Computed values

DFT-PBE predicts that ordered Sn0.5Si0.5O2 [F-43m] has a min. optical phonon freq. at Γ (imag. as negative) of -125.4 cm^-1, an average ε∞ of 2.247, a mean long-wavelength refractive index of 1.499 and a ne − no of 0.000.